Within transition-state theory on rev-vdW-DF2//r2SCAN+rVV10, the reaction [C5H14NSi]* + Cu(hfac)2 → hfac* + [C5H14NSi]Cu(hfac)* (Cu(hfac)2 = bis(hexafluoroacetylacetonato)copper) at a full inhibitor layer of (dimethylamino)trimethylsilane (bound by SiMe3(NMe2) → SiC5H14N* + ½ H2; 1.9 per nm²) on clean Ru(0001) surface (1.57 nm² supercell, gas pressure 10 Pa) (remark: not checked against measurements; from a constrained structure, not a true saddle; the adsorbed precursor is ionized, so this holds only at about one per cell; with estimated vibrations) is found to have a log k (base 10, k in s⁻¹) for the surface reaction from the adsorbed state at 250 °C of 2.3.
Within transition-state theory on rev-vdW-DF2//r2SCAN+rVV10, the reaction O-[C10H23Si]* + HfCl4 → O-HfCl3* + [C10H23Si]Cl at a full inhibitor layer of (dimethylamino)dimethyl(octyl)silane (bound by SiMe2(nOct)(NMe2) + H* → SiC10H23* + C2H7N; 2.8 per nm²), less one molecule per cell, on OH-terminated amorphous SiO2 (4.1 OH nm⁻²) (1.45 nm² supercell, gas pressure 10 Pa) (remark: not checked against measurements; an unconfirmed saddle; one patch of a glass that a learned potential made; the reference layer relaxed to a lower form; the slab has a lower form; with estimated vibrations) is found to have a log k (base 10, k in s⁻¹) for the surface reaction from the adsorbed state at 250 °C of -7.2.
Within transition-state theory on rev-vdW-DF2//r2SCAN+rVV10, the reaction Hf(NMe2)4 → Hf(NMe2)3* + NMe2* (Hf(NMe2)4 = tetrakis(dimethylamido)hafnium) at a full inhibitor layer of aniline (bound by aniline → C6H6N* + ½ H2; 3.9 per nm²) on bare Cu(100) (1.01 nm² cell, gas at 10 Pa) (remark: not checked against measurements; a higher saddle may lie on the way; a lower path may exist; an unconfirmed saddle; the inhibitors move aside, over an unknown barrier; with estimated vibrations) is found to have a log k (base 10, k in s⁻¹) for the surface reaction from the adsorbed state at 250 °C of -19.3.
Within transition-state theory on rev-vdW-DF2//r2SCAN+rVV10, the reaction Hf(NMe2)4 → C8H23HfN4* + H* (by C-H scission; Hf(NMe2)4 = tetrakis(dimethylamido)hafnium) at a full inhibitor layer of acetone (bound by acetone → C3H5O* + ½ H2; 4.7 per nm²) on clean W(110) surface (1.48 nm² supercell, gas pressure 10 Pa) (remark: not checked against measurements; an unconfirmed saddle; with estimated vibrations) is found to have a log k (base 10, k in s⁻¹) for the surface reaction from the adsorbed state at 250 °C of -8.3.
The reaction [C6H13S]* + MoO2Cl2 → Cl* + [C6H13S]MoO2Cl* at a full inhibitor layer of hexanethiol (bound by HexSH → C6H13S* + ½ H2; 5.9 per nm²), less one molecule per cell, on clean Mo(110) surface (1.54 nm² supercell, gas pressure 10 Pa) was studied in transition-state theory on optB88-vdW//r2SCAN+rVV10 (remark: not checked against measurements; from a constrained structure, not a true saddle; the adsorbed precursor is ionized, so this holds only at about one per cell; the reference layer relaxed to a lower form; the top may be a constrained point on the way into the layer; with estimated vibrations), where its log k (base 10, k in s⁻¹) for the surface reaction from the adsorbed state at 400 °C equals 3.8.
The reaction RuCpEt(CO)2 → C9H9O2Ru* + H* (by C-H scission, on the surface's metal atoms; RuCpEt(CO)2 = dicarbonyl(cyclopentadienyl)(ethyl)ruthenium) on bare cubic TaN(100), distorted (1.54 nm² supercell, gas pressure 10 Pa) was studied in transition-state theory on rev-vdW-DF2//r2SCAN+rVV10 (remark: this method missed its lab check on sticking probabilities; a structure isn't fully relaxed; its electronic state is in doubt; the ideal slab's distortion is peculiar to this cell; with estimated vibrations), where its log k (base 10, k in s⁻¹) for the surface reaction from the adsorbed state at 250 °C equals 0.7.
Within transition-state theory on rev-vdW-DF2//r2SCAN+rVV10, the reaction Ru(cymene)(chd) → Ru(chd)* + cymene* (Ru(cymene)(chd) = (1,3-cyclohexadiene)(p-cymene)ruthenium) at a full inhibitor layer of acetylacetone (enol) (bound by Hacac → C5H7O2* + ½ H2; 3.4 per nm²) on clean (100) surface of TiN (1.78 nm² supercell, gas pressure 10 Pa) (remark: not checked against measurements; a structure isn't fully relaxed; a surface atom is drawn up, over an unknown barrier; from a constrained structure, not a true saddle; its electronic state is in doubt; the top may be a constrained point on the way into the layer; with estimated vibrations) is found to have a log k (base 10, k in s⁻¹) for the surface reaction from the adsorbed state at 250 °C of -60.7.
The reaction O-H* + Hf(NMe2)4 → O-Hf(NMe2)3* + HNMe2 (Hf(NMe2)4 = tetrakis(dimethylamido)hafnium) at a full inhibitor layer of dichlorodimethylsilane (bound by SiMe2Cl2 + H* → SiC2H6Cl* + HCl; 3.3 per nm²) on amorphous HfO2 with 6.7 OH per nm² (1.19 nm² cell, gas at 10 Pa) was studied in transition-state theory on HSE06-D3(BJ)//r2SCAN+rVV10 (remark: not checked against measurements; one patch of a glass that a learned potential made; with estimated vibrations), where its log k (base 10, k in s⁻¹) for the surface reaction from the adsorbed state at 250 °C equals -14.8.
The reaction O-H* + Mo(PhEt)2 → O-Mo(PhEt)(PhEt·H)* (Mo(PhEt)2 = bis(ethylbenzene)molybdenum) on amorphous MoO3 with 4.1 OH/nm² (model of the native oxide on Mo) (1.46 nm² supercell, gas pressure 10 Pa) was studied in transition-state theory on optB88-vdW//r2SCAN+rVV10 (remark: r2SCAN+rVV10 missed its lab check on sticking probabilities; a higher saddle may lie on the way; a lower path may exist; one patch of a glass that a learned potential made; other bonds change too; with estimated vibrations), where its log k (base 10, k in s⁻¹) for the surface reaction from the adsorbed state at 250 °C equals -3.5.
The reaction MoH2(C5H5)* + H2 → MoH3* + CpH on amorphous Si3N4 with 4.3 NH2 and 4.3 NH per nm², carrying the product of N-H* + MoCp2H2 → N-MoH2(C5H5)* + CpH (1.16 nm² supercell, gas pressure 10 Pa) was studied in transition-state theory on ωB97M-V//r2SCAN+rVV10 (remark: not checked against measurements; a lower path may exist; includes a rearrangement of the surface; its edge-sharing tetrahedra may be unusually reactive; one patch of a glass that a learned potential made; the slab has a lower form; with estimated vibrations), where its log k (base 10, k in s⁻¹) for the surface reaction from the adsorbed state at 250 °C equals 5.9.
The reaction RuH(PhEt)* + H2 → RuH2(PhEt·H)* on Si(100)-(2×1), with one H on each dimer atom, carrying the product of Ru(PhEt)(Et-chd) → Ru(PhEt)* + Et-chd (1.18 nm² supercell, gas pressure 10 Pa) was studied in transition-state theory on ωB97M-V//r2SCAN+rVV10 (remark: not checked against measurements; a lower path may exist; the precursor's own reaction is doubtful; with estimated vibrations), where its log k (base 10, k in s⁻¹) for the surface reaction from the adsorbed state at 250 °C equals -2.7.